At the MACE-MPA-0 (machine-learned potential) level, GaBiSe4 (Cmmm) shows an atomic volume of 27.9 Å3/atom. At the GGA-PBEsol level, Mn2FeAs (F-43m, #216) (-1% [111] uniaxial strain) shows a magnetic moment of 0.75 μB/atom. According to HSE, Ru2Rh4Ni5 (P-1, #2) has an electronic density of states near the Fermi level (within about 0.4 eV) of 0.845 states/eV per atom. At the GLLB-SC level, BaS (Pm-3m, #221) (at a pressure of 1.5 GPa) (remark: doubtful) shows a hole eff. mass (directional harmonic avg.) of 0.518 m0.